Calculated properties

Calculations on a neutral carbon self-interstitial in Zr8CO3 in #12 (pure-element reservoirs, 36-atom supercell) with r2SCAN+SOC (remark: doubtful: it includes the strain energy of another functional's geometry) yield a formation energy of -1.74 eV.